{"formula": "GaAl5As6", "sg": "Pmm2", "case": "+2% uniaxial strain along [010]", "xc": "LDA", "conduction-band effective mass [m₀]": 0.28}
{"formula": "ZrAl2SrO6", "sg": "I-42m, no. 121", "case": "at 10 GPa", "xc": "mBJ", "conduction-band effective mass [m₀]": 1.30}
{"formula": "LiSb2NbO6", "sg": "P4mm", "xc": "PBE", "conduction-band effective mass [m₀]": 0.59}
{"formula": "ordered KCl0.75Br0.25", "sg": "Pmmm, no. 47", "xc": "LDA", "conduction-band effective mass [m₀]": 0.35}
{"formula": "Sr2OCl2", "sg": "Cmmm, no. 65", "xc": "LAK", "conduction-band effective mass [m₀]": 0.60}
{"formula": "ordered Ge0.5Sn0.5Se2", "case": "2D sheet, +3.2% biaxial strain in its plane", "xc": "LDA", "remark": "doubtful", "conduction-band effective mass [m₀]": 0.35}
{"formula": "HfSi3O8", "sg": "C2, no. 5", "xc": "PBE+rVV10L+U", "conduction-band effective mass [m₀]": 0.59}
{"formula": "Al2YInN4", "sg": "P-42m, no. 111", "case": "+1.5% biaxial strain in the (110) plane", "xc": "PBE", "conduction-band effective mass [m₀]": 0.21}
{"formula": "YLaSiGeO7", "sg": "P1", "case": "+2.4% biaxial strain in the (010) plane", "xc": "r²SCAN", "conduction-band effective mass [m₀]": 0.51}
{"formula": "Ga2In2P3As", "sg": "R3m, no. 160", "case": "-1.5% uniaxial strain along [0001]", "xc": "PBEsol", "remark": "doubtful: the gap is so narrow that the bands may be inverted", "conduction-band effective mass [m₀]": 0.07}
{"formula": "MgSiO3", "sg": "Imm2", "xc": "PBEsol", "conduction-band effective mass [m₀]": 0.37}
{"formula": "monoclinic lithium metaborate", "case": "-0.75% uniaxial strain along [001]", "xc": "revPBE+D3", "remark": "doubtful", "conduction-band effective mass [m₀]": 0.63}
{"formula": "CuKO", "sg": "I4/mmm, no. 139", "case": "on the lattice of RbCuO", "xc": "PBEsol+U", "conduction-band effective mass [m₀]": 0.61}
{"formula": "TaSbO5", "sg": "I4mm", "xc": "PBEsol", "conduction-band effective mass [m₀]": 0.92}
{"formula": "AuReO4", "sg": "I41/a", "xc": "LAK", "conduction-band effective mass [m₀]": 0.63}
{"formula": "hafnium silicate (HfSiO4)", "sg": "P2, no. 3", "case": "-2.25% uniaxial strain along [010]", "xc": "PBE", "conduction-band effective mass [m₀]": 0.58}
{"formula": "rock-salt silver chloride", "case": "+3% shear strain between [001] and [110]", "xc": "PBE", "conduction-band effective mass [m₀]": 0.27, "observed": "unstrained AgCl (Fm-3m): electron mass = 0.43 m_e (polaron)"}
{"formula": "Ge2In2O5", "sg": "P-3m1, no. 164", "case": "on the lattice of Ge2Ga2O5", "xc": "rev-vdW-DF2", "remark": "doubtful", "conduction-band effective mass [m₀]": 0.20}
{"formula": "tetragonal potassium hexachlorostannate", "case": "-1.5% uniaxial strain along [001]", "xc": "r²SCAN", "conduction-band effective mass [m₀]": 0.61}
{"formula": "Ti2SnCaO6", "sg": "Amm2, no. 38", "xc": "r²SCAN", "remark": "doubtful", "conduction-band effective mass [m₀]": 1.41}
{"formula": "GaIn3Te2S2", "sg": "P3m1, no. 156", "xc": "PBE+D3(BJ)", "conduction-band effective mass [m₀]": 0.09}
{"formula": "BiAu2AsO8", "sg": "C2, no. 5", "xc": "PBE", "conduction-band effective mass [m₀]": 1.52}
{"formula": "H2HgGeO4", "sg": "Pmc2_1, no. 26", "case": "on the lattice of H2HgSiO4", "xc": "PBEsol", "remark": "doubtful: a control may not isolate what it is meant to, or may not be quite as described", "conduction-band effective mass [m₀]": 0.27}
{"formula": "GaIn3Se3S", "case": "2D sheet", "xc": "LDA", "conduction-band effective mass [m₀]": 0.18}